Computed values

With r²SCAN, we obtain for the CsCl-type RuAl(110)/14.3 O atoms per nm²/CsCl-type RuAl(110) junction (from bottom to top, no twist between close-packed directions) (remark: an idealized interface; a lower structure may exist) a net areal charge of the O from Bader (QTAIM) partitioning of -25.1 e/nm². Calculations on 1T-PtSe2 monolayer, free-standing, with adjacent upper-face and lower-face Se vacancies at minimum separation and one Ru atom with r2SCAN+rVV10 (remark: this method missed its lab check; a lower state that displaces an atom of the sheet isn't counted) yield an adsorption energy at the most stable site, relative to the isolated atom (positive = bound) of 5.23 eV, a most favourable site energy per Ru atom relative to bulk Ru of 1.44 eV and an energy relative to an adatom on the pristine sheet at its deepest site of -2.21 eV. With LAK on r2SCAN geometries, we obtain for an O atom (bonded to 2 In and 2 Zn at 2.01 to 2.14 Å) in In-Zn-O in the amorphous phase (In:Zn at. ratio 1:3) (defect-free, melt-quenched sample 2) (remark: such values missed their lab check; a learned potential made the glass) an electric quadrupole coupling constant C_Q of the O-17 nucleus of -2.17 MHz. Calculations on the solute Si on the (0001) surface of Ru [P63/mmc] (unreconstructed, with the B step (close-packed, with a triangular microfacet), on the vicinal (01-19) surface with terraces 10.5 Å wide on average, between A and B steps in turn, one Si per 8.1 Å of step, relative to Si in place of a top-layer Ru atom in the terrace's middle) with GGA-PBEsol (remark: not checked against measurements) yield a relative energy of the solute on a step-edge Ru lattice site of -0.35 eV, a site energy of the solute embedded in the lower terrace in place of a top-layer ruthenium atom at the step foot of 0.70 eV, a site energy as a step-attached adatom (extra Ru atom referenced to the bulk) of 0.05 eV and a site energy as a terrace adatom (extra Ru atom referenced to the bulk) of 0.88 eV. Calculations on an O atom (bonded to 1 In, 1 Ga and 2 Zn at 1.99 to 2.23 Å) in InGaZnO4 in the amorphous state (defect-free, melt-quenched sample 7) with r2SCAN with semicore states (remark: such values missed their lab check; a learned potential made the glass) yield an electric quadrupole coupling constant C_Q of the O-17 nucleus of 1.64 MHz. With r2SCAN+rVV10, we obtain for the reaction N-SiH2(NEt2)* + N → N-SiH(NEt2)* + NH (hydrogen abstraction by a radical; following N-H* + SiH2(NEt2)2 → N-SiH2(NEt2)* + HNEt2; the grafted Si is bonded to one NH of the surface) on (0001) surface of β-Si3N4 covered with NH2 (6.0 nm⁻²) and NH (6.0 nm⁻²) (calculated in a cell of 1.50 square nanometers) (remark: not checked against measurements) an E_a (from the adsorbed state) of 0.29 eV, a saddle-point energy relative to the reactant asymptote of 0.18 eV, a ΔE‡_rev (adsorbed products → TS) of 0.24 eV and an overall activation energy (maximum energy increase from any state to any later state, including desorption) of 0.42 eV. Calculations on a two-atom system of uncharged Si and P in free space (spin-polarized (unrestricted), lowest state found) with scalar-relativistic r2SCAN yield an expectation value of the total spin-squared operator S² at r = 1.5 Å of 0.76, an expectation value of the total spin-squared operator S² at r = 1.6 Å of 0.76 and an expectation value of the total spin-squared operator S² at r = 1.8 Å of 0.76. With PBEsol ΔSCF on r2SCAN+rVV10 geometries, we obtain for an N atom (in NH2; bonded to 2 H, and to 2 Ir of the surface; one of 2 alike) of the adsorbed product of the step N2H4 → NH2* + NH2* (N2H4 dissociates at its N-N bond) on clean Ir(111) surface (θ = 0.98 nm⁻²) (remark: not checked against measurements; the product may have lower forms) a vacuum-referenced N 1s binding-energy shift (work function of the adsorbate-free surface added) vs. gas-phase N2H4 (N bonded to 2 H and N) of -1.61 eV. With HSE06 (partly with r2SCAN force constants) + T-matrix and Boltzmann transport, we obtain for interstitial O in wurtzite AlN [P63mc] (charge -2, no free-carrier scattering, 1e20 defects/cm³) (remark: the same calculation in r2SCAN missed its lab check on dopants that give free carriers; the defect's scattering is probably a little low) an average phonon-defect scattering rate at 2 THz of 2.4 ns⁻¹, an average phonon-defect scattering rate at 3 THz of 18 ns⁻¹, an average phonon-defect scattering rate at 4 THz of 110 ns⁻¹, an average phonon-defect scattering rate at 6 THz of 190 ns⁻¹, an average phonon-defect scattering rate at 8 THz of 150 ns⁻¹ and an average phonon-defect scattering rate at 12 THz of 140 ns⁻¹. Calculations on a same-plane pair of adjacent selenium vacancies in an isolated InSe monolayer with HSE06 (remark: such values missed their lab check) yield a trap level E_t − E_v (2+/1+) of 0.19 eV, a trap depth E_c − E_t (2+/1+) of 2.08 eV, a position of the +2/+1 defect transition level relative to E_vac of -6.24 eV, a trap level E_t − E_v (1+/0) of 0.52 eV, a trap depth E_c − E_t (1+/0) of 1.75 eV and a position of the +1/0 defect transition level relative to E_vac of -5.92 eV. Calculations on the ligand transfer F* + B(CH3)3 → CH3* + BF(CH3)2, which hands CH3 to a top Hf atom (originally bonded to 5 F and 3 O) on F-covered monoclinic HfO2(-111), 18.3 F atoms/nm² (simulation cell with a 1.31 nm² cross-section parallel to the surface) with rev-vdW-DF2//r2SCAN+rVV10 (remark: r2SCAN+rVV10 missed its lab check on barriers; the starting site has a lower form; the surface is metastable, as it has a lower form) yield an intrinsic activation energy (relative to the adsorbed reactant) of 1.32 eV, a saddle-point energy relative to the separated reactants of 1.01 eV, a barrier for the reverse step, starting from the adsorbed products of 0.27 eV and an overall energy barrier, desorption included (largest energy rise from any state to any later state) of 1.32 eV. Calculations on an individual Mo ad-atom on Mo(110) whose topmost layer has one in four atoms replaced by Si with r2SCAN+rVV10 (remark: the added element's arrangement is assumed) yield an adatom–Mo bond length (shortest) at the lowest-barrier diffusion transition state of 2.31 Å, a height above the topmost atom of the clean surface at the saddle point of the lowest-barrier hop of 1.79 Å, a Bader charge at the transition state of the lowest-barrier hop of 0.01 e and an abs(μ_spin) on the adatom (Hirshfeld, easiest-hop saddle) of 0.00 μ_B. With DD-PBE0, we obtain for N_O in amorphous In-Ga-Zn-O (In:Ga:Zn = 5:1:6) (O position, pre-defect bond distances (Å): 2.03 (In), 2.05 (Zn), 2.09 (In), 2.44 (Zn)) (remark: a learned potential made the glass; not checked against measurements, and a related check on crystals missed; one site in one model) a trap depth E_c − E_t (1+/1-) of 0.63 eV and a trap level E_t − E_v (1+/1-) of 2.32 eV. Calculations on Nb-for-Al substitution in the amorphous Al2O3 layer of an Mo(110)-electrode stack (2.4 Å from the electrode's outer plane at interface 1, at a site bonded to 4 O, 8.9×10¹³ per cm²) with GGA-PBEsol (remark: one site in one model; includes another atom's leaving its site) yield a change in the electrode's Bader electron count caused by the defect of 0.36 and a charge state of the Nb atom by Bader charge partitioning of 1.93 e. Calculations on the gas-phase reaction Mo(cyclo[CH2CHCHCHCHCHCH])(CO)2 + cyclo[NHSiH2NHSiH2] → MoH(cyclo[CH2CHCHCHCHCHCH])(cyclo[NSiH2NHSiH2])(CO)2 (second reactant: a molecular model of a silazane ring of two Si; surface modeled: silicon nitride) with transition-state theory with Eckart tunneling on ωB97M-V//ωB97X-D3(BJ) (remark: not checked against measurements; a structure keeps a stray imaginary mode) yield a log10 of the high-pressure-limit rate constant (cm³ molecule⁻¹ s⁻¹) at 100 °C of -16.5, a log10 of the high-pressure-limit rate constant (cm³ molecule⁻¹ s⁻¹) at 200 °C of -16.3, a log10 of the high-pressure-limit rate constant (cm³ molecule⁻¹ s⁻¹) at 300 °C of -16.1 and a log10 of the high-pressure-limit rate constant (cm³ molecule⁻¹ s⁻¹) at 400 °C of -15.9. Calculations on a C atom (in C2H4O; bonded to 3 H and C) of reacted MeCHO (inserted into a surface Si-O bond) on SiO2 (amorphous, 4.1 surface OH per nm²) (θ = 0.69 nm⁻²) with r2SCAN on r2SCAN+rVV10 geometries (remark: one small patch, and a learned potential made the glass; the surface is metastable, as it has a lower form; other products may be lower) yield a C Bader charge (ground state) of 0.09 e, a Bader charge of C with the core hole (hole charge included) of -1.07 e and a change in adsorbate Bader electron population from the ground state to the core-hole state (overestimates electron transfer) of 0.16. With optB88-vdW//rev-vdW-DF2, we obtain for the reaction Ti(CH3CH(CH3)O)* → Ti(CH3C(CH3)O)* + H* on Si-terminated C54-TiSi2(111) (remark: the same calculation in rev-vdW-DF2 missed its lab check; the barrier may be too low, as DFT didn't follow the whole path; the saddle is mainly another motion than the bond's breaking) a forward activation barrier from the adsorbed reactant of 1.18 eV. Calculations on the Al(Ga)-H(i) associate in wurtzite GaN (charge -1, atom: Ga with 1 H at 1.84 Å and 4 N at 1.97 to 2.03 Å, 1.8 Å from the defect) with HSE06 ΔSCF on r2SCAN geometries (remark: such values missed their lab check, which had only other elements) yield a Ga 2p binding energy shift with respect to the pristine bulk of -0.69 eV. With r²SCAN, we obtain for an O atom (bonded to 2 In and 1 Ga; 2.51 Å from the defect) at an O vacancy (charge 0; the missing O was bonded to 1 In, 2 Ga and 1 Zn; nearest metals In at 1.7 Å, Ga at 2.0 Å, Zn at 2.1 Å, Ga at 2.2 Å and In at 3.7 Å) in In-Ga-Zn oxide (amorphous, 3:1:2 metal atomic ratio) (remark: not checked against measurements; a learned potential made the glass; it may ionize in a larger cell; with the core hole its sign may differ) a ΔE_B(O 1s, initial state) with respect to the pristine-film O average of 0.07 eV and an initial-state chemical shift of the O 1s XPS binding energy from the same atom's defect-free value of 0.40 eV. With ωB97M-V without VV10//ωB97X-D3(BJ), we obtain for gaseous TaClBr4 (name: tetrabromochlorotantalum) a μ of 0.02 D. With ωB97M-V//ωB97X-D3(BJ), we obtain for the gas-phase dissociation La(SiH3)Cl2⁻ → La(SiH3)Cl⁻ + Cl (remark: not checked against measurements) an energy change on dissociation at 0 K of 5.56 eV. Calculations on F on O's site in amorphous In-Ga-Zn oxide (In:Ga:Zn = 2:3:1) (at an O site originally bonded to Ga at 1.87 Å, In at 2.12 Å, In at 2.14 Å, Fermi level at the conduction band minimum, against ½F2 and ½O2) with r²SCAN (remark: a learned potential made the glass; not checked against measurements; one site in one model; in a larger cell the conduction band may take its electrons; includes a lasting rearrangement of the glass) yield a charged-state formation energy (q = -1) of -0.41 eV. Calculations on the reaction HCl* + O* → OH* + Cl* on Mo/Si-terminated tetragonal MoSi2(110) with harmonic transition-state theory on r2SCAN+rVV10//rev-vdW-DF2 (remark: the same calculation in rev-vdW-DF2 missed its lab check on barriers; the saddle has no imaginary mode on a rigid slab) yield a log10(k_f/s⁻¹) at 200 °C, per site at unit coverages of 9.6, a log10(k_f/s⁻¹) at 300 °C, per site at unit coverages of 10.0, a log10(k_f/s⁻¹) at 400 °C, per site at unit coverages of 10.3 and a log10 of the backward rate constant in site⁻¹ s⁻¹ at 300 °C and unit coverages of 4.5. With r²SCAN, we obtain for InP (F-43m) at a substitutional S doping level of 7.3×10²⁰ cm⁻³ (P-site dopant fraction x = 3.7%) (periodic dopant array, charge state q = 0, cell fixed to the undoped r2SCAN+rVV10 lattice, no SOC) (remark: not checked against measurements) a calculated undoped band-gap energy E_g0 of 1.076 eV. Calculations on interstitial H in amorphous In-Sn-Zn oxide (In:Sn:Zn = 3:1:2) (charge -1, as a hydroxyl whose O is bonded to In at 2.21 Å, In at 2.24 Å, In at 2.34 Å, with the next O 2.11 Å from H) with r²SCAN (remark: a learned potential made the glass; this method's wavenumbers just missed their lab check) yield a harmonic wavenumber of the O–H stretching mode of 3612 cm⁻¹, an oxygen–hydrogen bond length of 0.971 Å and a Bader charge of the hydrogen atom of 0.56 e. With PBEsol on rescaled r2SCAN geometries (VASP), we obtain for Te on Si's site at the extrinsic stacking fault on (111) in Si [Fd-3m] (charge q = 0, vs. the same site in the bulk crystal) (remark: not checked against measurements) a segregation energy in a cubic-stacked layer 1.2 Å from the fault centre of -0.026 eV, a segregation energy in a hexagonally stacked layer 2.0 Å from the fault centre of 0.050 eV and a segregation energy in a cubic-stacked layer 5.1 Å from the fault centre of -0.070 eV. Calculations on *SiHF → *SiH + *F on CoSi2(111) (Si-terminated) with rev-vdW-DF2 (remark: this method missed its lab check) yield a forward activation barrier from the adsorbed reactant of 0.97 eV. Calculations on the gas-phase EI fragmentation pathway SiH2BrI + e⁻ → SiH2Br + I⁺ + 2e⁻ with B2GP-PLYP-D3(BJ)//ωB97X-D3(BJ) (remark: not checked against measurements) yield a thermochemical onset at 0 K of 13.37 eV. With optB88-vdW//rev-vdW-DF2, we obtain for SiCl3I* -> SiCl3* + I* on PtSi(011) with Si termination, in the b < a < c setting (remark: not checked against measurements) a surface reaction energy ΔE, each adsorbate in its own cell of -1.58 eV. With PBE0-D3(BJ)//ωB97X-D3(BJ), we obtain for the gas-phase dissociative ionization e⁻ + TiF2(NMe2) → TiF2 + NMe2⁺ + 2 e⁻ (remark: not checked against measurements; a ground state's spin is unsure; the ion is taken intact, though it has a lower isomer) a thermochemical onset at 0 K of 12.27 eV. With PBE0-D3(BJ), we obtain for the gas-phase reaction GaH2(iPr) → GaH2 + iPr (remark: not checked against measurements) a bond dissociation enthalpy at 298 K of 262.6 kJ/mol and a ΔS of reaction at T = 298 K and p = 1 bar of 168 J/(mol K). Calculations on a Ga atom (bonded to 4 O at 1.79 to 1.89 Å) in amorphous In-Ga-Zn oxide (In:Ga:Zn = 1:3:6) (defect-free, quenched sample 1) with LAK on r2SCAN geometries (remark: such values missed their lab check; a learned potential made the glass) yield a NQCC C_Q for Ga-71 of 16.1 MHz.